{"compound": "monoclinic Fe₃Co₂Pt₄", "space_group": "C2/m", "method": "r2SCAN meta-GGA", "DOS within ~0.4 eV of E_F [states/eV per atom]": 0.531, "spin polarization ratio near the Fermi energy [%]": -47.07, "maximum site-projected spin moment [μ_B]": 3.318}